Computed values

When MgVO2 (space group R-3m) (temperature: 1600) is calculated with PET-OMat, by classical dynamics at 300 K, the linear expansion coefficient α at 300 K from uMLIP molecular dynamics is 15.7 10⁻⁶/K.